Computed values

1. BaAgAlF₆ [P312], electrons as charge carriers: HSE06 with spin–orbit coupling Seebeck coefficient at 300 K (doping 1e+18 per cm³) -430 μV/K, Seebeck coefficient at 300 K (doping 1e+19 per cm³) -237 μV/K, Seebeck coefficient at 300 K (doping 1e+20 per cm³) -82 μV/K
2. Ag₃Rh(PO₄)₂ [C2/m], electrons as charge carriers: r2SCAN with spin–orbit coupling Seebeck coefficient at 300 K (doping 1e+18 per cm³) -437 μV/K, Seebeck coefficient at 300 K (doping 1e+19 per cm³) -248 μV/K, Seebeck coefficient at 300 K (doping 1e+20 per cm³) -132 μV/K, Seebeck coefficient at 300 K (doping 1e+21 per cm³) -98 μV/K
3. SrZrSiO₅ [C2/c], electrons as charge carriers: r2SCAN with spin–orbit coupling Seebeck coefficient at 300 K (doping 1e+18 per cm³) -539 μV/K, Seebeck coefficient at 300 K (doping 1e+19 per cm³) -343 μV/K, Seebeck coefficient at 300 K (doping 1e+20 per cm³) -164 μV/K, Seebeck coefficient at 300 K (doping 1e+21 per cm³) -63 μV/K
4. NaPO₃NH₃ [P6₃], p-type transport: r2SCAN with spin–orbit coupling (remark: The holes are so heavy that they may hop rather than move in bands, which the calculation assumes) Seebeck coefficient at 300 K (doping 1e+18 per cm³) 788 μV/K, Seebeck coefficient at 300 K (doping 1e+19 per cm³) 590 μV/K, Seebeck coefficient at 300 K (doping 1e+20 per cm³) 391 μV/K, Seebeck coefficient at 300 K (doping 1e+21 per cm³) 195 μV/K
5. SrGeWO₆ [P312], electrons as charge carriers: r2SCAN with spin–orbit coupling Seebeck coefficient at 300 K (doping 1e+18 per cm³) -510 μV/K, Seebeck coefficient at 300 K (doping 1e+19 per cm³) -314 μV/K, Seebeck coefficient at 300 K (doping 1e+20 per cm³) -140 μV/K, Seebeck coefficient at 300 K (doping 1e+21 per cm³) -35 μV/K
6. Mg₅Pd₁₀Si₁₆ [F4̄3m], p-type transport: r2SCAN with spin–orbit coupling (remark: The undoped crystal's own electrons and holes change the coefficient by 10 μV/K or more up to 10²¹ per cm³ at 300 K, up to 10²¹ at 600 K and up to 10²¹ at 900 K, and the second set's often at heavier doping and lower temperature too. Those values, of which some even have their sign reversed, hang on the overlap, and on giving electrons and holes the same relaxation time. HSE06 gives these bands no gap) Seebeck coefficient at 300 K (doping 1e+18 per cm³) -73 μV/K, Seebeck coefficient at 300 K (doping 1e+19 per cm³) -73 μV/K, Seebeck coefficient at 300 K (doping 1e+20 per cm³) -70 μV/K, Seebeck coefficient at 300 K (doping 1e+21 per cm³) 51 μV/K
7. B2 RhAl [Pm-3m], holes: r2SCAN with spin–orbit coupling (remark: The undoped crystal's own electrons and holes change the coefficient by 10 μV/K or more up to 10²¹ per cm³ at 300 K, up to 10²¹ at 600 K and up to 10²¹ at 900 K, and the second set's often at heavier doping and lower temperature too. Those values, of which some even have their sign reversed, hang on the overlap, and on giving electrons and holes the same relaxation time. HSE06 gives these bands no gap) Seebeck coefficient at 300 K (doping 1e+18 per cm³) -3 μV/K, Seebeck coefficient at 300 K (doping 1e+19 per cm³) -3 μV/K, Seebeck coefficient at 300 K (doping 1e+20 per cm³) -3 μV/K, Seebeck coefficient at 300 K (doping 1e+21 per cm³) -3 μV/K
8. BeCdSn₂As₄ [I4̄2m], electrons as charge carriers: r2SCAN with spin–orbit coupling (remark: The undoped crystal's own electrons and holes change the coefficient by 10 μV/K or more up to 10¹⁸ per cm³ at 600 K and up to 10¹⁹ at 900 K, and the second set's often at heavier doping and lower temperature too. Those values hang on the gap, and on giving electrons and holes the same relaxation time. r2SCAN usually makes a gap too narrow. HSE06 gives these bands a gap of 0.60 eV) Seebeck coefficient at 300 K (doping 1e+18 per cm³) -312 μV/K, Seebeck coefficient at 300 K (doping 1e+19 per cm³) -136 μV/K, Seebeck coefficient at 300 K (doping 1e+20 per cm³) -41 μV/K
9. SrS₂O₇ [P1̄], electrons as charge carriers: r2SCAN with spin–orbit coupling Seebeck coefficient at 300 K (doping 1e+18 per cm³) -434 μV/K, Seebeck coefficient at 300 K (doping 1e+19 per cm³) -241 μV/K, Seebeck coefficient at 300 K (doping 1e+20 per cm³) -85 μV/K
10. GaF₂ [C2/c], electrons as charge carriers: HSE06 with spin–orbit coupling Seebeck coefficient at 300 K (doping 1e+18 per cm³) -419 μV/K, Seebeck coefficient at 300 K (doping 1e+19 per cm³) -227 μV/K, Seebeck coefficient at 300 K (doping 1e+20 per cm³) -76 μV/K
11. ErCl₃ [C2/m], electrons as charge carriers: r2SCAN with spin–orbit coupling Seebeck coefficient at 300 K (doping 1e+18 per cm³) -611 μV/K, Seebeck coefficient at 300 K (doping 1e+19 per cm³) -415 μV/K, Seebeck coefficient at 300 K (doping 1e+20 per cm³) -235 μV/K, Seebeck coefficient at 300 K (doping 1e+21 per cm³) -88 μV/K
12. Ba₃Ga₃TaSi₂O₁₄ [P321], electrons as charge carriers: HSE06 with spin–orbit coupling Seebeck coefficient at 300 K (doping 1e+18 per cm³) -444 μV/K, Seebeck coefficient at 300 K (doping 1e+19 per cm³) -252 μV/K, Seebeck coefficient at 300 K (doping 1e+20 per cm³) -96 μV/K, Seebeck coefficient at 300 K (doping 1e+21 per cm³) -34 μV/K
13. CaInAlF₆ [P312], p-type transport: r2SCAN with spin–orbit coupling Seebeck coefficient at 300 K (doping 1e+18 per cm³) 645 μV/K, Seebeck coefficient at 300 K (doping 1e+19 per cm³) 448 μV/K, Seebeck coefficient at 300 K (doping 1e+20 per cm³) 257 μV/K, Seebeck coefficient at 300 K (doping 1e+21 per cm³) 111 μV/K
14. Lu₂(CN₂)₃ [R3̄c], electrons as charge carriers: r2SCAN with spin–orbit coupling Seebeck coefficient at 300 K (doping 1e+18 per cm³) -709 μV/K, Seebeck coefficient at 300 K (doping 1e+19 per cm³) -511 μV/K, Seebeck coefficient at 300 K (doping 1e+20 per cm³) -314 μV/K, Seebeck coefficient at 300 K (doping 1e+21 per cm³) -129 μV/K
15. LaOS [Cmce], p-type transport: r2SCAN with spin–orbit coupling Seebeck coefficient at 300 K (doping 1e+18 per cm³) 561 μV/K, Seebeck coefficient at 300 K (doping 1e+19 per cm³) 362 μV/K, Seebeck coefficient at 300 K (doping 1e+20 per cm³) 166 μV/K, Seebeck coefficient at 300 K (doping 1e+21 per cm³) 26 μV/K
16. BaY₂F₈ [C2/m], p-type transport: HSE06 with spin–orbit coupling (remark: The holes are so heavy that they may hop rather than move in bands, which the calculation assumes) Seebeck coefficient at 300 K (doping 1e+18 per cm³) 760 μV/K, Seebeck coefficient at 300 K (doping 1e+19 per cm³) 562 μV/K, Seebeck coefficient at 300 K (doping 1e+20 per cm³) 365 μV/K, Seebeck coefficient at 300 K (doping 1e+21 per cm³) 180 μV/K
17. Ba₂CaIn₂O₆ [I4/mmm], p-type transport: HSE06 with spin–orbit coupling Seebeck coefficient at 300 K (doping 1e+18 per cm³) 532 μV/K, Seebeck coefficient at 300 K (doping 1e+19 per cm³) 335 μV/K, Seebeck coefficient at 300 K (doping 1e+20 per cm³) 147 μV/K, Seebeck coefficient at 300 K (doping 1e+21 per cm³) 36 μV/K
18. Ba₂HfSe₄ [I4/mmm], p-type transport: HSE06 with spin–orbit coupling Seebeck coefficient at 300 K (doping 1e+18 per cm³) 582 μV/K, Seebeck coefficient at 300 K (doping 1e+19 per cm³) 386 μV/K, Seebeck coefficient at 300 K (doping 1e+20 per cm³) 207 μV/K, Seebeck coefficient at 300 K (doping 1e+21 per cm³) 83 μV/K
19. SrGaGeH [P3m1], p-type transport: r2SCAN with spin–orbit coupling (remark: The undoped crystal's own electrons and holes change the coefficient by 10 μV/K or more up to 10¹⁸ per cm³ at 900 K, and the second set's often at heavier doping and lower temperature too. Those values hang on the gap, and on giving electrons and holes the same relaxation time. r2SCAN usually makes a gap too narrow. HSE06 gives these bands a gap of 0.97 eV) Seebeck coefficient at 300 K (doping 1e+18 per cm³) 408 μV/K, Seebeck coefficient at 300 K (doping 1e+19 per cm³) 222 μV/K, Seebeck coefficient at 300 K (doping 1e+20 per cm³) 87 μV/K, Seebeck coefficient at 300 K (doping 1e+21 per cm³) 32 μV/K
20. Ba₅Bi₂O₂ [P4/mmm], p-type transport: HSE06 with spin–orbit coupling Seebeck coefficient at 300 K (doping 1e+18 per cm³) 250 μV/K, Seebeck coefficient at 300 K (doping 1e+19 per cm³) 105 μV/K, Seebeck coefficient at 300 K (doping 1e+20 per cm³) 50 μV/K
21. Na2Sb2(C2O4)F6 [C2/c], holes: r2SCAN with spin–orbit coupling Seebeck coefficient at 300 K (doping 1e+18 per cm³) 667 μV/K, Seebeck coefficient at 300 K (doping 1e+19 per cm³) 469 μV/K, Seebeck coefficient at 300 K (doping 1e+20 per cm³) 271 μV/K, Seebeck coefficient at 300 K (doping 1e+21 per cm³) 91 μV/K
22. BaGaAsO [P63mc], electrons: r2SCAN with spin–orbit coupling Seebeck coefficient at 300 K (doping 1e+18 per cm³) -370 μV/K, Seebeck coefficient at 300 K (doping 1e+19 per cm³) -186 μV/K, Seebeck coefficient at 300 K (doping 1e+20 per cm³) -40 μV/K
23. Bi₂Si₃O₉ [P6₃/m], electrons as charge carriers: r2SCAN with spin–orbit coupling Seebeck coefficient at 300 K (doping 1e+18 per cm³) -554 μV/K, Seebeck coefficient at 300 K (doping 1e+19 per cm³) -357 μV/K, Seebeck coefficient at 300 K (doping 1e+20 per cm³) -172 μV/K, Seebeck coefficient at 300 K (doping 1e+21 per cm³) -56 μV/K
24. SbO₂ [Pna2₁], electrons as charge carriers: r2SCAN with spin–orbit coupling Seebeck coefficient at 300 K (doping 1e+18 per cm³) -527 μV/K, Seebeck coefficient at 300 K (doping 1e+19 per cm³) -331 μV/K, Seebeck coefficient at 300 K (doping 1e+20 per cm³) -146 μV/K, Seebeck coefficient at 300 K (doping 1e+21 per cm³) -33 μV/K